Calculated properties

According to r2SCAN+rVV10, I4/mcm KInTe2(100) on P63mc CdS(0001)A has a work of separation of 0.540 J/m², a shortest distance across of 2.90 Å and an interface dipole of -0.427 eV.
According to r2SCAN+rVV10, the TiPtGe (100) [F4̄3m]/SrS (100) [Fm3̄m] interface has a work of separation of 1.44 J/m², a shortest distance across of 2.72 Å and an interface dipole of 2.49 eV.
According to r2SCAN+rVV10, Pnma PdGe(011) on Fm-3m Au(100) has a work of separation of 2.17 J/m², a shortest distance across of 2.43 Å and a contact potential of -0.507 eV.
According to r2SCAN+rVV10, the NiAl (111) [Pm3̄m]/Cu (111) [Fm3̄m] interface, fit 3 has a work of separation of 3.42 J/m², a shortest distance across of 2.37 Å and a contact potential of -0.524 eV.
According to r2SCAN+rVV10, the In (001) [I4/mmm]/Ni₃P (110) [I4̄] interface, fit 2 has a work of separation of 1.91 J/m², a shortest distance across of 2.50 Å and a contact potential of -0.800 eV.
At the r2SCAN+rVV10 level, the SrS₂ (112) [I4/mcm]/InGaP₂ (001) [P4̄m2] [zincblende (100)] interface shows a work of separation of 0.920 J/m², a shortest distance across of 2.30 Å and an interface dipole of -1.17 eV.
At the r2SCAN+rVV10 level, the Ba₂ZrO₄ (001) [I4/mmm]/Bi₂Se₃ (0001) [R3̄m] interface shows a work of separation of 0.337 J/m², a shortest distance across of 3.07 Å and an interface dipole of -0.943 eV.
According to r2SCAN+rVV10, the Pt (100) [Fm3̄m]/CaZrO₃ (010) [Pnma] interface (remark: this method failed a lab check: work of separation) has a work of separation of 1.95 J/m².
At the r2SCAN+rVV10 level, the CuGaSe₂ (101) [I4̄2d]/Al₂O₃ (011̄2) [R3̄c] interface shows a work of separation of 0.468 J/m², a shortest distance across of 1.99 Å and an interface dipole of 0.484 eV.
At the r2SCAN+rVV10 level, the Ti₂GaC (0001) [P6₃/mmc]/Ir (111) [Fm3̄m] interface shows a work of separation of 6.29 J/m², a shortest distance across of 2.45 Å and a contact potential of -0.868 eV.
According to r2SCAN+rVV10, the Cu₃PSe₄ (110) [Pmn2₁]/ZnO (101̄0) [P6₃mc] interface has a work of separation of 0.602 J/m², a shortest distance across of 2.00 Å and an interface dipole of 0.152 eV.
According to r2SCAN+rVV10, the La (0001) [P6₃/mmc]/BaS (100) [Fm3̄m] interface (remark: this method failed a lab check: work of separation) has a work of separation of 0.806 J/m².